DFT results

cubic Na$_{2}$S, vacancy on the S sublattice (V$_\text{S}$) / r2SCAN with HSE06 band edges (remark: further charges may be stable) / zero phonon line (electron capture at charge +2): 2.06 eV / relaxation energy (electron capture at charge +2): 0.74 eV / mean phonon energy (electron capture at charge +2): 22 meV / lower bound on the Huang Rhys factor (electron capture at charge +2): 34.3 / classical barrier to nonradiative capture (electron capture at charge +2): 0.59 eV / emission peak if radiative (electron capture at charge +2): 1.32 eV
BaWTeO5F2 in P21/c, F vacancy, site 4e at 0.42 0.03 0.6 / r2SCAN with HSE06 band edges (remark: further charges may be stable) / zero phonon line (hole capture at charge 0): 3.35 eV / relaxation energy (hole capture at charge 0): 1.03 eV / mean phonon energy (hole capture at charge 0): 75 meV / classical barrier to nonradiative capture (hole capture at charge 0): 1.31 eV / emission peak if radiative (hole capture at charge 0): 2.32 eV / emission width at 300 K (hole capture at charge 0): 0.69 eV
rock-salt CaO in Fm-3m, Li on Ca's site / r2SCAN with HSE06 band edges (remark: further charges may be stable) / zero phonon line (electron capture at charge 0): 4.42 eV / relaxation energy (electron capture at charge 0): 0.89 eV / mean phonon energy (electron capture at charge 0): 52 meV / lower bound on the Huang Rhys factor (electron capture at charge 0): 17.1 / classical barrier to nonradiative capture (electron capture at charge 0): 3.48 eV / emission peak if radiative (electron capture at charge 0): 3.53 eV
Al$_{7}$ScN$_{8}$ in Cm, N-on-Al antisite (N$_\text{Al}$), site 2a: 0.51 0 0.01 / HSE06 / zero phonon line (hole capture at charge -1): 2.72 eV / relaxation energy (hole capture at charge -1): 0.97 eV / mean phonon energy (hole capture at charge -1): 100 meV / lower bound on the Huang Rhys factor (hole capture at charge -1): 9.7 / classical barrier to nonradiative capture (hole capture at charge -1): 0.79 eV / emission peak if radiative (hole capture at charge -1): 1.75 eV
Zn$_{5}$TeSe$_{4}$ in I$\bar{4}$m2, vacancy on the Te sublattice (V$_\text{Te}$) / r2SCAN with HSE06 band edges / zero phonon line (hole capture at charge +1): 1.41 eV / relaxation energy (hole capture at charge +1): 1.17 eV / mean phonon energy (hole capture at charge +1): 13 meV / lower bound on the Huang Rhys factor (hole capture at charge +1): 90.1 / classical barrier to nonradiative capture (hole capture at charge +1): 0.01 eV
TaCuRb$_{2}$Se$_{4}$ in Fddd, N dopant on a Se site (N$_\text{Se}$) / r2SCAN+rVV10 with HSE06 band edges (remark: further charges may be stable) / zero phonon line (electron capture at charge 0): 1.67 eV / relaxation energy (electron capture at charge 0): 0.32 eV / mean phonon energy (electron capture at charge 0): 36 meV / classical barrier to nonradiative capture (electron capture at charge 0): 1.44 eV / emission peak if radiative (electron capture at charge 0): 1.35 eV / emission width at 300 K (electron capture at charge 0): 0.32 eV
YBO2Se in Cmc21, F on O's site, site 4a at 0 0.12 0.52 / r2SCAN with HSE06 band edges / zero phonon line (hole capture at charge 0): 2.58 eV / relaxation energy (hole capture at charge 0): 2.39 eV / mean phonon energy (hole capture at charge 0): 79 meV / lower bound on the Huang Rhys factor (hole capture at charge 0): 30.3 / classical barrier to nonradiative capture (hole capture at charge 0): 0.00 eV
ZrHf$_{7}$O$_{16}$ in P1, vacancy on the Zr sublattice (V$_\text{Zr}$) / r2SCAN with HSE06 band edges / zero phonon line (electron capture at charge -3): 4.06 eV / relaxation energy (electron capture at charge -3): 1.56 eV / mean phonon energy (electron capture at charge -3): 55 meV / lower bound on the Huang Rhys factor (electron capture at charge -3): 28.6 / classical barrier to nonradiative capture (electron capture at charge -3): 1.00 eV / emission peak if radiative (electron capture at charge -3): 2.50 eV
cubic double perovskite WMgBa$_{2}$O$_{6}$, vacancy on the Ba sublattice (V$_\text{Ba}$) / r2SCAN with HSE06 band edges (remark: further charges may be stable) / zero phonon line (electron capture at charge -1): 3.25 eV / relaxation energy (electron capture at charge -1): 1.18 eV / mean phonon energy (electron capture at charge -1): 49 meV / lower bound on the Huang Rhys factor (electron capture at charge -1): 23.8 / classical barrier to nonradiative capture (electron capture at charge -1): 0.91 eV / emission peak if radiative (electron capture at charge -1): 2.07 eV
K$_{3}$P$_{6}$N$_{11}$ in P4$_{1}$32, C dopant on a N site (C$_\text{N}$), Wyckoff 8c, x = 0.2, y = 0.2, z = 0.2 / r2SCAN with HSE06 band edges / zero phonon line (electron capture at charge 0): 3.38 eV / relaxation energy (electron capture at charge 0): 0.99 eV / mean phonon energy (electron capture at charge 0): 97 meV / lower bound on the Huang Rhys factor (electron capture at charge 0): 10.2 / classical barrier to nonradiative capture (electron capture at charge 0): 1.44 eV / emission peak if radiative (electron capture at charge 0): 2.39 eV
InZn$_{3}$CuS$_{5}$ in P1, Sn dopant on an In site (Sn$_\text{In}$), site 1a: 1.0 0.6 0.2 / r2SCAN with HSE06 band edges / zero phonon line (hole capture at charge 0): 1.43 eV / relaxation energy (hole capture at charge 0): 0.56 eV / mean phonon energy (hole capture at charge 0): 29 meV / lower bound on the Huang Rhys factor (hole capture at charge 0): 19.3 / classical barrier to nonradiative capture (hole capture at charge 0): 0.34 eV / emission peak if radiative (hole capture at charge 0): 0.88 eV
CuBaSeF in P4/nmm, vacancy on the F sublattice (V$_\text{F}$) / r2SCAN with HSE06 band edges / zero phonon line (hole capture at charge 0): 1.67 eV / relaxation energy (hole capture at charge 0): 0.53 eV / mean phonon energy (hole capture at charge 0): 20 meV / lower bound on the Huang Rhys factor (hole capture at charge 0): 26.8 / classical barrier to nonradiative capture (hole capture at charge 0): 0.60 eV / emission peak if radiative (hole capture at charge 0): 1.14 eV